Q: What does DFT-PBEsol give for SnNb<sub>4</sub>Ge<sub>5</sub> (space group R3m)?
A: The average volume per atom is 18.8 Å3/atom.

Task: estimate the MS-PBEl result for SrZn<sub>2</sub>AlGe (space group I4mm).
Answer: enthalpy of formation -0.32 eV atom⁻¹

Task: estimate the DFT-HSE06 result for Ti4CoNi7 (space group P2/m).
Answer: average volume per atom 12.1 Å3/atom

Task: estimate the PET-OMAD-S (machine-learned potential) result for Pb3CdTe4 (space group C2/m).
Answer: softest optical mode frequency at q = 0 (negative if unstable) 41.62 cm⁻¹

Q: What does DFT-HSE06 give for Ta<sub>2</sub>MoPd (space group P4/mmm)?
A: The density of states within about 0.2 eV of the Fermi energy is 0.681 states/eV per atom, the average band velocity magnitude at E<sub>F</sub> is 4.864 10⁵ m/s, the modulus of rigidity (Hill average) is 76.81 GPa, the polycrystalline Young's modulus (Hill) is 207.1 GPa, the C11 is 362.3 GPa and the C12 is 178.7 GPa.

Task: estimate the PET-MAD-S 1.6 (machine-learned potential) result for MgScV2N (space group P4/mmm).
Answer: softest optical mode frequency at q = 0 (negative if unstable) 182.8 cm⁻¹

Task: estimate the N12 result for LiNbOsPb (space group F-43m) (lattice fixed to that of LiNbOsSn) (remark: without LO-TO splitting).
Answer: highest-frequency Γ mode without LO–TO splitting 436 cm⁻¹

Task: estimate the DFT-PBEsol result for FeCuO (space group P4/nmm) (remark: not the ground state; without LO-TO splitting).
Answer: highest-frequency Γ mode without LO–TO splitting 465 cm⁻¹